The (010) surface of TiO2 (Pnma) (5.6 Å film) was studied in revPBE, where its surface energy equals 0.1 J/m2. When TiO2 (rutile, P42/mnm) is measured, the mean surface energy is 2.2 J/m² (anhydrous surface).

Within DFT-PBEsol, the (010) surface plane of orthorhombic Ta<sub>2</sub>VW<sub>3</sub> (Cmmm) (9.0 Å thick film) is found to have a surface energy of 3.0 J/m2.

Within DFT-PBEsol, the (100) surface plane of tetragonal AgNiIn (I4mm) (4.7 Å thick film) is found to have a surface energy of 1.4 J/m2.

The (100) surface of TiGeSi (Fdd2) (6.2 Å film) was studied in DFT-PBE, where its surface energy equals 1.8 J/m2.

The (10-10) surface plane of dhcp cobalt (P6<sub>3</sub>/mmc) (4.3 Å thick film) was studied in DFT (r2SCAN) (remark: doubtful: it includes the strain energy of another functional's geometry), where its surface energy equals 2.4 J/m2. Experiment gives Co (phase not stated) a mean surface energy of 2.282 J/m² (high temperature, printed temperature unit doubtful).

Within CHGNet 0.3.0 (machine-learned potential), the (11-20) surface plane of WC-type molybdenum phosphide (8.0 Å thick film) is found to have a surface energy of 1.2 J/m2.

Within DFT-PBEsol, the (110) surface plane of tetragonal Mn<sub>2</sub>IrAu (P4/mmm) (4.0 Å thick film) (remark: not the ground state) is found to have a surface energy of 2.0 J/m2.

Within DFT (LDA), the (100) surface plane of tetragonal YTiGe (P4/nmm) (4.0 Å thick film) (remark: doubtful: it includes the strain energy of another functional's geometry) is found to have a surface energy of 1.8 J/m2.

Within LAK, the (001) surface of FeSi-type RuSi (P213) (4.7 Å film) (remark: doubtful: it includes the strain energy of another functional's geometry) is found to have a surface energy of 1.8 J/m2.

The (11-20) surface of PbSnSTe (R3m) (6.6 Å film) was studied in DFT-PBE, where its surface energy equals 0.3 J/m2.

Within DFT-PBE, the (11-20) surface plane of hexagonal ordered Mg<sub>0.5</sub>Zn<sub>0.5</sub>O (P-6m2) (8.8 Å thick film) is found to have a surface energy of 1.0 J/m2.

Within SevenNet-l3i5 (machine-learned potential), the (010) surface plane of orthorhombic ordered W<sub>0.5</sub>Mo<sub>0.5</sub>Si<sub>2</sub> (Cmmm) (7.8 Å thick film) is found to have a surface energy of 1.8 J/m2.

Within DFT (LDA), the (110) surface plane of fluorite-type lanthanum dihydride (4.0 Å thick film) (remark: doubtful: it includes the strain energy of another functional's geometry) is found to have a surface energy of 1.0 J/m2.

The (110) surface plane of zircon-type thorium silicate (7.6 Å thick film) was studied in DFT (r2SCAN), where its surface energy equals 1.3 J/m2.

The (010) surface plane of orthorhombic Fe<sub>3</sub>CoPdNi (Amm2) (3.6 Å thick film) was studied in EAM (force field), where its surface energy equals 1.7 J/m2.

The (11-20) surface of AlB2 (P6/mmm) (10.5 Å film) was studied in rSCAN (remark: doubtful: it includes the strain energy of another functional's geometry), where its surface energy equals 2.1 J/m2.

The (110) surface plane of chalcopyrite silver gallium sulfide (I-42d) (4.0 Å thick film) was studied in PET-OMAD-S (machine-learned potential), where its surface energy equals 0.4 J/m2.

Within DFT-PBE, the (100) surface plane of tetragonal PtNiGe (I-4m2) (3.9 Å thick film) is found to have a surface energy of 1.3 J/m2.

The (11-20) surface plane of trigonal Pb<sub>3</sub>S<sub>2</sub>Se (P-3m1) (8.6 Å thick film) was studied in DFT-PBEsol (remark: doubtful: it includes the strain energy of another functional's geometry), where its surface energy equals 0.4 J/m2.

Within PET-OMat-S (machine-learned potential), the (0001) surface of Ni3Sn (P63/mmc) (4.2 Å film) is found to have a surface energy of 1.3 J/m2.

Within DFT-PBEsol, the (110) surface plane of rock-salt titanium nitride (5.9 Å thick film) is found to have a surface energy of 3.1 J/m2.

Within r2SCAN+D4, the (001) surface of SrSi2 (P4332) (4.9 Å film) is found to have a surface energy of 1.0 J/m2.

The (11-20) surface of GdY2N3 (P-3m1) (6.9 Å film) was studied in SevenNet-l3i5+D3(BJ) (machine-learned potential), where its surface energy equals 2.1 J/m2.

Within DFT-PBE, the (110) surface plane of orthorhombic ScGe (scandium monogermanide) (Cmcm) (11.1 Å thick film) (remark: doubtful: it includes the strain energy of another functional's geometry) is found to have a surface energy of 1.6 J/m2.